DFT results

| Compound | Space group | Case | Method | Remark | Result |
|---|---|---|---|---|---|
| bixbyite In2O3 | Ia-3 | P on O's site, net spin 1 μB at charge +4 and 0 μB at charge +3 | DD-r2SCAN | it has rearranged away from the named sites; one charge is never the lowest (negative U); one vibration describes it poorly; such barriers missed their lab check, and real ones can be far lower | electron capture barrier from Marcus theory (initial charge state +4) 0.08 eV |
| Si in place of Ni at the Σ = 9 (221) symmetric tilt grain boundary (tilt axis [1-10]) in CsCl-type NiAl | - | solute on the Ni site 2.8 Å away from the interface plane, boundary area of 0.74 nm² per solute atom | r²SCAN | not checked against measurements | energy change on moving the solute from a substitutional site in bulk NiAl to the segregation site -1.08 eV |
| gaseous P(CF3)3 | - | name: tris(trifluoromethyl)phosphine | r2SCAN-D4//ωB97X-D3(BJ) | this method's mean absolute error is over its lab check's limit | vertical ionisation energy (VIE) 11.11 eV |
| gaseous diisopropyltellurium (Te(iPr)2) | - | C atom (bonded to 3 H and C; one of 4 alike), molecule in isolation | RPBE ΔSCF on r2SCAN+rVV10 geometries | its lab check passed, but lacked some of these elements | C 1s photoelectron peak position on a vacuum-referenced binding-energy scale calibrated with one experimental line 290.39 eV; C 1s BE shift from C with 4 bonded H neighbors in CH$_{4}$ vapor -0.45 eV |
| dissociative ionization of gaseous FeF(CO) into Fe(CO) + F⁺ + 2 e⁻ by electron impact | - | - | PBE0-D3(BJ)//ωB97X-D3(BJ) | not checked against measurements; a ground state's spin is unsure | thermodynamic threshold energy at 0 K 23.01 eV |
| nucleophilic cleavage of the Si–O bond of Si(OH)$_{3}$–OAl(OH)$_{2}$(H$_{2}$O), a molecular model of aluminum silicate, by the F⁻ ion in water | - | 3 additional explicit H₂O, etchant at 1 mol L⁻¹, associative reaction path | ωB97M-V/C-PCM//B3LYP-D4 | this method missed its lab check; the metal has fewer neighbors than in many solids, so may react far more easily than its film; the metal may hold too few waters; forms with a further bridge, which can be much lower, were left out | ΔG‡ at 25 °C (maximum rise in G from the reactants or any prior minimum) 67.4 kJ/mol; log10 k (Eyring, per bond, k in s⁻¹, 25 °C, 1 M etchant) 1.0 |
| product adduct in the gas-phase ligand-exchange reaction of RhCl3 with Al(CH3)3 to give Rh(CH3)Cl2 and Al(CH3)2Cl | - | spin-zero state | ωB97M-V//ωB97X-D3(BJ) | not checked against measurements; a ground state's spin is unsure | enthalpy relative to the separated reactants at 298 K -351.5 kJ/mol |
| zinc-doped GaAs (F-43m) with a dopant concentration of 6.9×10²⁰ atoms/cm³ (3.12% of the gallium replaced) | - | neutral dopants on a regular lattice, r2SCAN cell of the dopant-free crystal, SOC off | TASK on r2SCAN geometries | not checked against measurements | cell volume times rms matrix element of the dopant potential between valence states separated by 0.55 Å⁻¹ and lying 0.27 eV from the band edge 47 eV Å³ |
| gas-phase dissociative electron attachment e⁻ + CoCl(tmeda) → CoCl⁻ + tmeda | - | tmeda: tetramethylethylenediamine | r2SCAN-D4//ωB97X-D3(BJ) | not checked against measurements | thermodynamic threshold energy at 0 K 0.78 eV |
| F in place of one Ir atom 2.2 Å below the stepped Ir(211) surface | - | - | BEEF-vdW on rescaled rev-vdW-DF2 geometries | the same calculation in rev-vdW-DF2 missed its lab check on pure metals | substitutional formation energy E$_{f}$ (μ_F from gaseous HF minus 1/2 H$_{2}$, μ_Ir from bulk solid Ir) 3.68 eV; E$_{segr}$ from a like site at 4.6 Å depth to this site (negative if exothermic) -0.66 eV |
| Dy-doped wurtzite AlN with Dy on 4.17% of cation sites | - | zero pressure, one Al$_{46}$Dy$_{2}$N$_{48}$ SQS | HSE06 | the same calculation in r2SCAN+rVV10 missed its lab check | electromechanical coupling factor kt² 7.7 % |
| Si(001)-(2×1) surface terminated with hydrogen except at the reaction site | - | band of the rock of SbH2 bonded to Ge (one mode per cell) at the reacting site after the step SbH3(g) → SbH2* + H* (at the two atoms of one dimer (bare Ge and bare Ge)), 2.4 nm² surface cell | rev-vdW-DF2 | the product may have lower forms | band position (harmonic approximation) 491 1/cm |
| a-ZrO$_{2}$ on a-Al$_{2}$O$_{3}$ | - | O atom (bonded to 3 Zr at 2.09 to 2.20 Å; 3.2 Å from the defect's centre; 2.5 Å into the amorphous ZrO2 from the interface) at an O vacancy (charge +2; 0.3 Å into the amorphous Al2O3 from the interface) in a stack | PBEsol ΔSCF on HSE06 geometries | atoms' shifts narrowly missed their lab check; one small model of the interface; includes a wider rearrangement of the stack; atoms move off their sites; the defect has rebonded away from its first site; not converged with the cell's size | O 1s core-level shift relative to the same atom in the defect-free structure 0.81 eV; O 1s binding-energy shift excluding final-state screening, vs. the same atom with no defect 0.85 eV |
| Ru(0001) (clean surface) | - | ordered monolayer of the phosphonic acid C8H19O3P (R-PO(OH)2 → RPO3H* + ½ H2, R = octyl), 2-molecule cell, 4.54 molecules/nm² | BEEF-vdW on rev-vdW-DF2 geometries | this kind of calculation missed its lab check; such changes were mostly too negative | change in work function after coating (Δφ) -2.49 eV |
| cyclo[CCCH$_{2}$CH$_{2}$CH(O)CH]_ad → CCH$_{2}$CH$_{2}$CH(O)CHC_ad on the (110) surface of W | - | - | RPBE//rev-vdW-DF2 | not checked against measurements | ΔE$_{rxn}$ (species adsorbed separately) -0.26 eV |
| a-Si$_{3}$N$_{4}$ slab terminated by NH$_{2}$ (4.3 nm⁻²) and NH (4.3 nm⁻²) | - | reaction [C2H3O2]* + Mo(NtBu)2(NMe2)2 → NMe2* + [C2H3O2]Mo(NtBu)2(NMe2) (Mo(NtBu)2(NMe2)2 = bis(tert-butylimido)bis(dimethylamido)molybdenum) at a full inhibitor layer of acetic acid (bound by AcOH + NH2* → C2H3O2* + NH3; 4.3 per nm²), less one molecule per cell,, surface cell area 1.16 nm² | r2SCAN+rVV10 | an unconfirmed saddle; one patch of a glass that a learned potential made; the slab has a lower form | Mo–O distance between the reacting atoms in the transition state 3.37 Å; N–Si distance between the reacting atoms in the transition state 2.30 Å; Mo–N distance between the reacting atoms in the transition state 2.11 Å; O–Si distance between the reacting atoms in the transition state 1.68 Å |
| dissociative electron attachment to gas-phase GeH(OH)$_{3}$ forming OH⁻ and GeH(OH)$_{2}$ | - | - | B2GP-PLYP-D3(BJ)//ωB97X-D3(BJ) | not checked against measurements | thermodynamic threshold energy at 0 K 2.78 eV |
| disilicon dinitride oxide | Cmc2$_{1}$ | nitrogen vacancy defect complexed with oxygen-site fluorine ($\mathrm{v_{N}}$–$\mathrm{F_{O}}$), charge -1, spin 1/2, about C1 symmetry, nucleus: F with 1 Si at 1.68 Å, part of the defect, 1.68 Å from the atom with the most spin | HSE06 | - | local spin population from Voronoi analysis 0.018 electrons; s contribution to the site's PAW-sphere spin magnetisation 0.001 electrons; spin-up minus spin-down p occupation in the atom's PAW sphere 0.006 electrons |
| 3C-SiC (F-43m) with Bi on 1.56% of the Si sites (7.6×10²⁰ cm⁻³) | - | periodic array of neutral dopants, at the undoped r2SCAN lattice, no spin-orbit coupling | r²SCAN | the same calculation in HSE06 missed its lab check | electron optical mass (pristine host, rigid-band model, same carrier concentration) 0.343 m_0; bare plasma frequency ω$_{p}$ of the pristine host under rigid-band n-type doping to the same carrier density 1.74 eV |
| Ti in place of one N atom in the top plane of the N-terminated ε-TaN(10-11) surface | - | Ti relaxes off the site | rev-vdW-DF2 | this method missed its lab check on pure metals; magnetic, but relaxed without spin | substitution energy (Ti taken from solid Ti, N returned to gaseous NH3 minus 3/2 H2) 2.67 eV |
| gas-phase EI fragmentation pathway HfF$_{4}$(PH$_{3}$) + e⁻ → [HfF$_{4}$]⁺ + PH$_{3}$ + 2e⁻ | - | - | PBE0-D3(BJ)//ωB97X-D3(BJ) | not checked against measurements | thermodynamic threshold energy at 0 K 14.28 eV |
| bare AlN(10-10) surface | - | reaction Ga (adatom) + Al (top layer) → Ga (top layer) + Al (adatom) (an adatom's exchange into the top layer), 1.23 nm² supercell | r2SCAN+rVV10 | - | E$_{ZPE}$(TS) − E$_{ZPE}$(initial state) -0.03 eV; zero-point energy correction to the reaction energy -0.01 eV |
| an O vacancy with added N near the interface of amorphous Al2O3 on amorphous InGaZn4O7 | - | 1.0 Å into the amorphous InGaZn4O7 from interface 1 | TASK | one site in one model; the glass itself may hold the carrier; includes a wider rearrangement of the stack; the same calculation in HSE06 missed its lab check | defect level (+3/+2) above E$_{V}$ of a-InGaZn$_{4}$O$_{7}$ 0.47 eV; defect level (+2/0) above E$_{V}$ of a-InGaZn$_{4}$O$_{7}$ 0.25 eV; defect level (+2/-1) above E$_{V}$ of a-InGaZn$_{4}$O$_{7}$ 0.30 eV |
| the aqueous reaction HBr + Si(OH)3(OAl(OH)2(H2O)) → Si(OH)4 + AlBr(OH)2(H2O) | - | undissociated molecules at 1 mol/L in pure water, no explicit solvent | r2SCAN-D4/SMD//B3LYP-D4 | checked against only a few measurements | reaction free energy at 25 °C -18.3 kJ/mol |
| La–Ce co-doped polar o-phase HfO$_{2}$ (Pca2_1) with La on 12.5% and Ce on 6.25% of cation sites, compensated by vacancies on 3.12% of O sites | - | σ = 0, Hf$_{26}$La$_{4}$Ce$_{2}$O$_{62}$ SQS (one configuration), monodomain, direction 1 = longest axis, direction 3 = +P defined from the fluorite structure | PBEsol | not checked against measurements; the polar phase is strongly distorted | C11 326 GPa; C22 365 GPa; C33 361 GPa; C23 135 GPa; C13 114 GPa; C12 130 GPa |
| amorphous 2:1:1 indium-gallium-zinc oxide | - | O atom (bonded to 3 In and 1 Zn; 3.80 Å from the defect) at interstitial H (charge -1; as H on metal; nearest metals Zn at 1.7 Å, In at 2.0 Å, Ga at 2.7 Å, In at 3.2 Å and In at 3.3 Å) | LAK on r2SCAN geometries | such values missed their lab check; a learned potential made the glass; usually not the lowest form at this charge | NQCC C_Q for ¹⁷O -2.27 MHz |
| germanium substituting for indium together with added hydrogen near the amorphous HfO$_{2}$/amorphous In$_{2}$O$_{3}$ interface | - | d$_{int}$ = 3.1 Å (in a-In$_{2}$O$_{3}$, from interface #1) | HISS | one site in one model; includes a wider rearrangement of the stack; not checked against measurements | energy change on passivation, atoms exchanged with H$_{2}$ molecules, Fermi level at midgap of amorphous In$_{2}$O$_{3}$ (negative if exothermic) -2.31 eV |
| gas-phase reaction SiI3N(C(CH3)(NCH3))(CH3) → CH3NC(CH3)NCH2 + SiHI3 | - | - | ωB97M-V//PBE0-D3(BJ) | this method missed its lab check on main-group barriers | Eyring activation enthalpy at 298 K (single step) 242.4 kJ/mol |
| In/Ta co-doped tetragonal HfO$_{2}$ (P42/nmc) with 3.12% In and 3.12% Ta on the cation sites | - | zero pressure, one Hf$_{30}$InTaO$_{64}$ SQS | r2SCAN+rVV10 | the cell is held, and may deform if free | average dynamical charge of In, Born (transverse) 3.60 e; average dynamical charge of Hf, Born (transverse) 5.27 e; average dynamical charge of Ta, Born (transverse) 6.17 e; average dynamical charge of O, Born (transverse) -2.62 e |
| bare GaN(11-20) surface | - | reaction In(CH3)3(g) → In(CH3)2* + CH3* (dissociative adsorption; In(CH3)2 goes to the N atom and CH3 to the Ga atom) at two bonded surface atoms (bare Ga and bare N), 1.14 nm² supercell | RPBE//r2SCAN+rVV10 | not checked against measurements | precursor-state adsorption energy before reaction (negative = bound) -0.36 eV; product energy referenced to the separated reactants -0.69 eV |
| the gas-phase dissociative electron attachment e⁻ + GaBr3(C2H4) → GaBr2(C2H4) + Br⁻ | - | - | r2SCAN-D4//ωB97X-D3(BJ) | not checked against measurements | thermodynamic threshold energy at 0 K 0.06 eV |
| adsorbate-free Cu (110) facet | - | surface Cu atom (bonded to 7 Cu; level with the surface's top heavy atom; one of 12 alike) | r2SCAN+rVV10 | - | length of the shortest copper–copper bond 2.45 Å; maximum Cu–Cu bond length 2.52 Å |